Q: What does r2SCAN give for BaAu$_2$Si (space group I-42d)?
A: The LSPR quality factor −ε′/ε″ (λ = 633 nm) is 0.32, the solar absorptance of an opaque sample is 49 %, the daylight transmission at 10 nm thickness is 45 %, the energy width ΔE of the hyperbolic window is 0.00 eV and the average interband contribution to Im(ε) in the 800–2500 nm range is 36.

Task: estimate the r2SCAN+rVV10 result for MgBeTe$_2$ (space group P-4m2).
Answer: valence-band separation E$_{v1}$ − E$_{v2}$ 0.00 eV

Q: What does r2SCAN give for La15Mg4In (space group P4/mmm)?
A: The minimum lanthanum–indium bond distance d$_{min}$ is 3.58 Å, the distance between nearest lanthanum atoms is 3.58 Å and the minimum lanthanum–magnesium bond distance d$_{min}$ is 3.62 Å.

Q: What does r2SCAN give for VWP$_2$ (space group P-3m1)?
A: The absorptive part of the interband relative permittivity at 3 eV is 18 and the absorptive part of the interband relative permittivity at 5 eV is 11.

Task: estimate the r2SCAN result for MgPd5Cu4 (space group P4/mmm).
Answer: minimum palladium–copper bond distance d$_{min}$ 2.57 Å and minimum magnesium–palladium bond distance d$_{min}$ 2.68 Å

Q: What does r2SCAN+rVV10 shifted to the HSE06 gap give for Sr$_2$Ca$_2$Bi$_2$Se (space group I4/mmm)?
A: The refractive index extrapolated to infinite wavelength is 3.17, the high-frequency dielectric constant ε$_∞$ is 10.0, the real part of the complex refractive index at 589 nm is 3.77, the zero-frequency electronic birefringence Δn(0) is 0.141, the Δn(589 nm) is 0.130 and the energy at which direct absorption first reaches 1 per micrometre is 1.15 eV.

Q: What does r2SCAN give for FeCoPt (space group P6$_3$/mmc)?
A: The mean atoms-in-molecules (AIM) basin volume for Fe is 10.1 Å³, the mean atoms-in-molecules (AIM) basin volume for Co is 10.8 Å³ and the mean atoms-in-molecules (AIM) basin volume for Pt is 17.7 Å³.

Task: estimate the r2SCAN+U result for MgMn$_2$(PO$_4$)$_2$ (space group C2/c).
Answer: atomic volume 11.6 A^3/atom

Task: estimate the r2SCAN result for TlCuMnSe$_2$ (space group I-4m2).
Answer: minimum copper–selenium bond distance d$_{min}$ 2.52 Å, minimum manganese–selenium bond distance d$_{min}$ 2.52 Å and minimum thallium–selenium bond distance d$_{min}$ 3.49 Å

Task: estimate the r2SCAN result for the Mössbauer hyperfine parameters of 119Sn in Lu$_2$NiSn$_6$ (space group Cmmm).
Answer: average isomer shift relative to CaSnO$_3$ or SnO$_2$ 2.06 mm/s

Q: What does r2SCAN give for ScMg$_2$CSb (space group P4/mmm)?
A: The average interband contribution to Im(ε) in the 800–2500 nm range is 7.7.

Task: estimate the r2SCAN+rVV10 shifted to the HSE06 gap result for Ca2ErPaSb4 (space group P2/m).
Answer: n(589 nm) for E ⊥ bc 3.33, refractive index along the b axis at 589 nm 3.61 and refractive index for 589 nm light polarised parallel to the c-axis 3.38

Task: estimate the r2SCAN result for TlCrIrO$_6$ (space group P312).
Answer: atomic volume 11.8 A^3/atom

Q: What does r2SCAN give for Mg$_3$Pt$_4$Al (space group P4/mmm)?
A: The elastic tensor component C$_{11}$ is 233 GPa, the elastic tensor component C$_{12}$ is 93.8 GPa, the elastic tensor component C$_{13}$ is 124 GPa, the elastic tensor component C$_{33}$ is 186 GPa, the elastic tensor component C$_{44}$ is 84.3 GPa and the elastic tensor component C$_{66}$ is 65.8 GPa.

Task: estimate the r2SCAN result for La$_2$Pd$_5$Ga$_3$ (space group Ibam).
Answer: energy width ΔE of the hyperbolic window 0.00 eV and average interband contribution to Im(ε) in the 800–2500 nm range 42

Task: estimate the r2SCAN result for NaCuUS$_4$ (space group P2$_1$/m).
Answer: minimum copper–sulfur bond distance d$_{min}$ 2.22 Å, minimum uranium–sulfur bond distance d$_{min}$ 2.58 Å and minimum sodium–sulfur bond distance d$_{min}$ 2.85 Å

Q: What does r2SCAN+rVV10 shifted to the HSE06 gap give for C$_{14}$H$_{15}$NO$_3$S (space group P2$_1$)?
A: The refractive index extrapolated to infinite wavelength is 1.74, the high-frequency dielectric constant ε$_∞$ is 3.03, the real part of the complex refractive index at 589 nm is 1.79, the zero-frequency electronic birefringence Δn(0) is 0.067, the Δn(589 nm) is 0.078 and the constringence is 22.

Task: estimate the r2SCAN+rVV10 shifted to the HSE06 gap result for Ac$_3$SbN$_2$ (space group Cmcm).
Answer: refractive index extrapolated to infinite wavelength 3.10, high-frequency dielectric constant ε$_∞$ 9.63, real part of the complex refractive index at 589 nm 4.40, zero-frequency electronic birefringence Δn(0) 0.201, Δn(589 nm) 1.292 and energy at which direct absorption first reaches 1 per micrometre 1.68 eV

Task: estimate the r2SCAN result for Na$_2$PuO$_3$ (space group C2/c).
Answer: unsigned on-site spin magnetic moment (Pu, w/ SOC) 3.42 Bohr magnetons and total spin moment (SOC included) 3.86 μB per formula unit

Task: estimate the r2SCAN result for Zr6Rh5Cu (space group Immm).
Answer: mean net atomic charge of Zr from Bader analysis 1.54 e, mean net atomic charge of Rh from Bader analysis -1.66 e and mean net atomic charge of Cu from Bader analysis -0.94 e

Task: estimate the r2SCAN result for Mg$_8$Pt$_4$B (space group Fd-3m).
Answer: mean net atomic charge of Mg from Bader analysis 1.54 e, mean net atomic charge of Pt from Bader analysis -3.12 e and mean net atomic charge of B from Bader analysis 0.16 e

Q: What does r2SCAN+rVV10 give for EuGa$_2$Se$_2$S$_2$ (space group Cccm)?
A: The abs(C$_Q$) for Ga is 12.9 MHz, the frequency of the uppermost Ga NQR line is 6.46 MHz, the principal component of the electric field gradient at the selenium site is -20.7 ×10²¹ V/m², the EFG asymmetry parameter η at the Se site is 0.53, the principal component of the electric field gradient at the sulfur site is -8.89 ×10²¹ V/m² and the EFG asymmetry parameter η at the S site is 0.59.

Task: estimate the r2SCAN result for Ca$_2$GeS$_4$ (space group P2$_1$).
Answer: electron effective mass m$_e$* along the b direction 0.67 m_0, electron effective mass m$_e$* at 6° from c 0.85 m_0 and electron mass in a direction 6° away from the perpendicular to the b–c plane 2.4 m_0

Task: estimate the r2SCAN+U result for MgFe$_2$O$_2$(BO$_3$) (space group Pbam).
Answer: net magnetic moment μ 0.00 μ_B/atom

Q: What does r2SCAN give for La$_4$IrPd$_2$ (space group C2/m)?
A: The Drude plasma energy ħΩ_p is 3.01 eV, the Fermi-surface rms average of v$_F$ is 3.65 ×10⁵ m/s, the ρ·λ is 21.1 ×10⁻¹⁶ Ω m², the minimum unscreened plasma frequency is 2.53 eV, the ω$_p$,max is 3.56 eV and the best-axis ρλ is 15.7 ×10⁻¹⁶ Ω m².

Q: What does HSE06 give for RbLiScF5 (space group C2/c)?
A: The theoretical minimum direct energy gap is 9.10 eV and the theoretical fundamental gap including spin–orbit effects is 9.10 eV.

Task: estimate the r2SCAN result for Ba$_6$Sr$_3$Ca$_2$ (space group C2/m).
Answer: atomic volume 60.3 A^3/atom

Q: What does r2SCAN+rVV10 shifted to the HSE06 gap give for PTeSe$_3$ (space group P2$_1$/c)?
A: The theoretical offset of the absorption onset above the band gap is 0.21 eV, the energy at which direct absorption first reaches 10 per micrometre is 2.17 eV, the direct-transition absorption coefficient α(589 nm) is 7.6 per μm and the theoretical maximum power conversion efficiency of a 0.5 μm thick solar cell from direct absorption is 25.2 %.

Task: estimate the r2SCAN+U+rVV10 result for K$_2$SrMnBr$_6$ (space group P2$_1$/c).
Answer: theoretical minimum direct energy gap 4.57 eV

Task: estimate the HSE06 result for ZnBeSe2 (space group R3m).
Answer: theoretical VBM–CBM gap 3.35 eV

Task: estimate the r2SCAN result for TiNiRhGa (space group I-4m2).
Answer: mean atoms-in-molecules (AIM) basin volume for Ti 9.3 Å³, mean atoms-in-molecules (AIM) basin volume for Ni 13.1 Å³, mean atoms-in-molecules (AIM) basin volume for Rh 17.9 Å³ and mean atoms-in-molecules (AIM) basin volume for Ga 12.9 Å³

Task: estimate the r2SCAN+U result for Fr$_2$LiPuBr$_6$ (space group Fm-3m).
Answer: unsigned on-site spin magnetic moment (Pu, w/ SOC) 4.63 Bohr magnetons and total spin moment (SOC included) 4.85 μB per formula unit